Computed values

crystal  space group  functional  result
tetragonal FeGeSbO6  No. 102  r²SCAN+U  Curie–Weiss θ -76 K
monoclinic NaSmCoWO6  No. 4  r²SCAN+U shifted to the HSE06 gap  RI at 589 nm (11° from the c axis) 2.17; refractive index at 589 nm in a direction 10° from the a axis 2.22; refractive index for 589 nm light polarised parallel to the b-axis 2.24
hexagonal ZrTiCSe  No. 186  r2SCAN  size of the Ti NMR quadrupolar coupling CQ 4.69 MHz; highest ν_NQR(Ti) 1.01 MHz; electric field gradient Vzz at C 0.34 ×10²¹ V/m²; EFG asymmetry parameter η at the C site 0.00; electric field gradient Vzz at Se 6.37 ×10²¹ V/m²; EFG asymmetry parameter η at the Se site 0.00
orthorhombic SrAuAs2  No. 63  r2SCAN  strontium 4d density of states at the Fermi energy per eV per strontium atom 0.17; gold 5d density of states at the Fermi energy per eV per gold atom 0.18; arsenic 4s density of states at the Fermi energy per eV per arsenic atom 0.037; arsenic 4p density of states at the Fermi energy per eV per arsenic atom 0.53
orthorhombic Sc3RuCu2  No. 65  r2SCAN  real part of the dielectric function at 633 nm 0.87; imaginary part of the relative permittivity at 633 nm 10
NaCe(CO3)2  Pmc21  r²SCAN+U  NN C–O separation 1.28 angstrom; NN Na–O separation 2.31 angstrom; NN Ce–O separation 2.51 angstrom
C5H18Cl3N5O3RuS  P21  r²SCAN+rVV10  ΔEf -0.51 eV atom⁻¹
orthorhombic Zr2Ga3  No. 43  r2SCAN  elastic constant C11 239 GPa; elastic constant C12 67.0 GPa; elastic constant C13 57.2 GPa; elastic constant C22 221 GPa; elastic constant C23 87.1 GPa; elastic constant C33 215 GPa
NbIr7  Fm-3m  r2SCAN  ΔEf -0.30 eV atom⁻¹
orthorhombic Mn4RhPd3  No. 47  r2SCAN  manganese 3d density of states at the Fermi energy per eV per manganese atom 0.21; rhodium 4d density of states at the Fermi energy per eV per rhodium atom 0.88; palladium 4d density of states at the Fermi energy per eV per palladium atom 0.10
orthorhombic CdTlSb  No. 62  r²SCAN+rVV10  n(Cd 4d) per atom summed over filled states 10; occupied Cd 4d band center relative to the Fermi level -9.22 eV; n(Tl 6s) per atom summed over filled states 1.9; occupied Tl 6s band center relative to the Fermi level -5.58 eV; n(Tl 6p) per atom summed over filled states 1.4; n(Sb 5s) per atom summed over filled states 1.7
tetragonal Y5Rh2In  No. 140  r2SCAN  spontaneous magnetization 0.035 T; spin polarisation at the Fermi level 3 %
rhombohedral NaTbSe2  No. 166  r²SCAN+rVV10  B/G ratio 1.49; longitudinal sound velocity 3.88 km/s; transverse sound velocity 2.31 km/s; average acoustic velocity 2.56 km/s; Debye temperature 259 K; amorphous limit of the lattice thermal conductivity 0.55 W m-1 K-1
La6As2Se3S  C2/m  r²SCAN+rVV10  absorption cross section per unit volume of a small sphere in water from 400 to 700 nm 12 μm²/μm³; absorption cross section per unit volume of a small sphere in water from 700 to 1350 nm 28 μm²/μm³
monoclinic Zr2Nb3Si4  No. 14  r2SCAN  zirconium 4d density of states at the Fermi energy per eV per zirconium atom 0.41; niobium 4d density of states at the Fermi energy per eV per niobium atom 0.53; silicon 3p density of states at the Fermi energy per eV per silicon atom 0.075
hexagonal V4ZnGeC2  No. 187  r2SCAN  size of the Ge NMR quadrupolar coupling CQ 86.1 MHz; highest ν_NQR(Ge) 14.3 MHz; electric field gradient Vzz at C 0.11 ×10²¹ V/m²; EFG asymmetry parameter η at the C site 0.00
Li3Cr2TiS6  C2/m  r2SCAN  volume per atom 16.0 Å³ per atom
MgCoAl5  P4/mmm  r2SCAN  bare conduction-electron plasma energy Ep 4.84 eV; minimum unscreened plasma energy over polarizations 4.76 eV; lowest plasmon energy ħω_pl 15.93 eV; plasmonic FOM (−Re ε/Im ε) at 633 nm 0.29; opaque-surface solar absorptance α_sol 35 %; T_lum (film thickness 10 nm) 14 %
rhombohedral K3Tl3CaBr8  No. 166  r²SCAN+rVV10  average Bader charge of K 0.84 e; average Bader charge of Tl 0.68 e; average Bader charge of Ca 1.56 e; average Bader charge of Br -0.77 e
orthorhombic U3Ni4Si4  No. 71  r2SCAN  net magnetization 0.00 μB per atom
rhombohedral CaNiTi(PO4)3  No. 161  r²SCAN+U  net magnetization 0.06 μB per atom
monoclinic C16H30N2O4  No. 5  HSE06  calculated bandgap 6.64 eV
Ba2EuI6  P-62m  r²SCAN+rVV10  calculated Eg (direct) 0.78 eV; calculated Eg^SOC 0.49 eV
tetragonal Rb2AgNbO4  No. 82  r²SCAN shifted to the HSE06 gap  RI (long-wavelength limit) 1.80; electronic dielectric constant 3.25; index of refraction n for 589 nm light 1.84; zero-frequency electronic birefringence Δn(0) 0.018; birefringence at 589 nm 0.020; Abbe number Vd 35
rhombohedral Ni2Ge3S3  No. 148  r2SCAN  n(Ni 3d) per atom summed over filled states 8.7; occupied Ni 3d band center relative to the Fermi level -2.96 eV; n(Ge 4s) per atom summed over filled states 1.6; occupied Ge 4s band center relative to the Fermi level -8.63 eV; n(Ge 4p) per atom summed over filled states 2.3; n(S 3p) per atom summed over filled states 4.5
orthorhombic Y3Ru2Al9  No. 71  r2SCAN  yttrium 4d density of states at the Fermi energy per eV per yttrium atom 0.58; ruthenium 4d density of states at the Fermi energy per eV per ruthenium atom 0.88; aluminum 3p density of states at the Fermi energy per eV per aluminum atom 0.25
monoclinic Tl2(SH)Br  No. 11  r²SCAN+rVV10  NN H–S separation 1.35 angstrom; NN H–Br separation 3.04 angstrom; NN Tl–S separation 3.07 angstrom; NN Tl–Br separation 3.08 angstrom
triclinic CrW3O12  No. 1  HSE06  calculated Eg (direct) 3.00 eV; calculated Eg^SOC 2.98 eV; calculated lowest direct energy gap with spin–orbit effects 2.98 eV
Ba2InBiAs  P21/m  r²SCAN+rVV10  worst-axis resistivity scaling figure of merit ρ0 × λ 288 ×10⁻¹⁶ Ω m²; degree of transport spin polarisation -15 %
Y4Pt3Ga16  P4/mmm  r2SCAN  electric field gradient Vzz at Y 3.20 ×10²¹ V/m²; EFG asymmetry parameter η at the Y site 0.65
monoclinic Ca3Fe2TiO8  No. 4  HSE06  highest Fe on-site moment magnitude within atom-centered spheres 4.00 μ_B; highest O on-site moment magnitude within atom-centered spheres 0.18 μ_B
rhombohedral K2Be2SnF8  No. 166  r2SCAN  E_above_hull 19 meV/atom; crystal binding energy relative to isolated atoms 4.65 eV atom⁻¹; ρ_calc 3.58 g/cm³; formation energy with SOC -3.137 eV atom⁻¹